First-principles data

BaNi2P4 in Immm, r2SCAN-optimized geometry with lattice parameters a < b < c by GGA-PBEsol → ρ₀λ product along a (constant mean free path approximation) 28.3 ×10⁻¹⁶ Ω m², ρλ along the b axis at constant λ 16.4 ×10⁻¹⁶ Ω m², ρ₀λ product along c (constant mean free path approximation) 23.7 ×10⁻¹⁶ Ω m², ρ0λ from the directionally averaged conductivity in the constant-mean-free-path approximation 21.6 ×10⁻¹⁶ Ω m²
BaMg4Si3 in P4/mmm, r2SCAN structure by r²SCAN → ρ₀λ product along a (constant mean free path approximation) 99.1 ×10⁻¹⁶ Ω m², ρ₀λ product along c (constant mean free path approximation) 167 ×10⁻¹⁶ Ω m², ρ0λ from the directionally averaged conductivity in the constant-mean-free-path approximation 115 ×10⁻¹⁶ Ω m²
AgLi2Sn in F-43m, crystal structure from r2SCAN by r²SCAN+SOC → product of bulk resistivity and electron mean free path, ρ₀λ, for constant mean free path 12.4 ×10⁻¹⁶ Ω m²
Nb3Rh in Pm-3n, r2SCAN structure by HSE → product of bulk resistivity and electron mean free path, ρ₀λ, for constant mean free path 15.6 ×10⁻¹⁶ Ω m²
Zr5Sn4 in P63/mcm, r2SCAN structure by r²SCAN → ρ₀λ product along a (constant mean free path approximation) 32.9 ×10⁻¹⁶ Ω m², ρ₀λ product along c (constant mean free path approximation) 15.1 ×10⁻¹⁶ Ω m², ρ0λ from the directionally averaged conductivity in the constant-mean-free-path approximation 23.6 ×10⁻¹⁶ Ω m²
ZrCuSiP in P4/nmm, r2SCAN structure by LAK → ρ₀λ product along a (constant mean free path approximation) 26.0 ×10⁻¹⁶ Ω m², ρ₀λ product along c (constant mean free path approximation) 60.3 ×10⁻¹⁶ Ω m², ρ0λ from the directionally averaged conductivity in the constant-mean-free-path approximation 32.1 ×10⁻¹⁶ Ω m²
H2Ta in Fm-3m, crystal structure from r2SCAN by HSE → product of bulk resistivity and electron mean free path, ρ₀λ, for constant mean free path 7.46 ×10⁻¹⁶ Ω m²
C14 Os2Sc, crystal structure from r2SCAN by r²SCAN → ρ₀λ product along a (constant mean free path approximation) 17.5 ×10⁻¹⁶ Ω m², ρ₀λ product along c (constant mean free path approximation) 6.07 ×10⁻¹⁶ Ω m², ρ0λ from the directionally averaged conductivity in the constant-mean-free-path approximation 10.7 ×10⁻¹⁶ Ω m²
In3Mg in Pm-3m by GGA-PBEsol (remark: not checked against measurements) → product of bulk resistivity and electron mean free path, ρ₀λ, for constant mean free path 9.31 ×10⁻¹⁶ Ω m²
AlGe3Y2 in Pnma, r²SCAN geometry, b < a < c setting by HSE → ρ₀λ product along a (constant mean free path approximation) 15.8 ×10⁻¹⁶ Ω m², ρλ along the b axis at constant λ 42.9 ×10⁻¹⁶ Ω m², ρ₀λ product along c (constant mean free path approximation) 55.6 ×10⁻¹⁶ Ω m², ρ0λ from the directionally averaged conductivity in the constant-mean-free-path approximation 28.7 ×10⁻¹⁶ Ω m²
L10 CdPd, crystal structure from r2SCAN by LAK → ρ₀λ product along a (constant mean free path approximation) 14.1 ×10⁻¹⁶ Ω m², ρ₀λ product along c (constant mean free path approximation) 8.64 ×10⁻¹⁶ Ω m², ρ0λ from the directionally averaged conductivity in the constant-mean-free-path approximation 11.7 ×10⁻¹⁶ Ω m²
Al3LuNi2 in P6/mmm, crystal structure from r2SCAN by r²SCAN+SOC → ρ₀λ product along a (constant mean free path approximation) 17.8 ×10⁻¹⁶ Ω m², ρ₀λ product along c (constant mean free path approximation) 13.1 ×10⁻¹⁶ Ω m², ρ0λ from the directionally averaged conductivity in the constant-mean-free-path approximation 15.9 ×10⁻¹⁶ Ω m²
PdSn3Sr in I4mm, crystal structure from r2SCAN by HSE → ρ₀λ product along a (constant mean free path approximation) 17.1 ×10⁻¹⁶ Ω m², ρ₀λ product along c (constant mean free path approximation) 25.3 ×10⁻¹⁶ Ω m², ρ0λ from the directionally averaged conductivity in the constant-mean-free-path approximation 19.1 ×10⁻¹⁶ Ω m²
L12 Ir3Ta by HSE (remark: not checked against measurements) → product of bulk resistivity and electron mean free path, ρ₀λ, for constant mean free path 15.2 ×10⁻¹⁶ Ω m²
GeTeZr in P4/nmm, crystal structure from r2SCAN by r²SCAN+SOC → ρ₀λ product along a (constant mean free path approximation) 22.8 ×10⁻¹⁶ Ω m², ρ₀λ product along c (constant mean free path approximation) 174 ×10⁻¹⁶ Ω m², ρ0λ from the directionally averaged conductivity in the constant-mean-free-path approximation 32.0 ×10⁻¹⁶ Ω m²
AuBaSn3 in I4mm, crystal structure from r2SCAN by HSE → ρ₀λ product along a (constant mean free path approximation) 19.2 ×10⁻¹⁶ Ω m², ρ₀λ product along c (constant mean free path approximation) 87.1 ×10⁻¹⁶ Ω m², ρ0λ from the directionally averaged conductivity in the constant-mean-free-path approximation 26.0 ×10⁻¹⁶ Ω m²